Computed values

Formula; Case; Method; Remark; O 1s BE shift from O with 2 bonded H neighbors in H2O vapor [eV]
α-cristobalite SiO2(101) with 4.9 single silanols per nm²; "O atom (in C2H7O3Si; bonded to H and Si; accepting an H bond from O, donating an H bond to O) of the adsorbed product of the step O-Si(nPr)(OMe)2* + H2O → O-Si(OH)(OMe)2* + C3H8 (earlier: Si(nPr)(OMe)3 binds at O-H and loses OMe as MeOH), coverage 0.61 per nm²"; HSE06 ΔSCF on r2SCAN+rVV10 geometries; "not checked against measurements; the product may have lower forms"; -1.40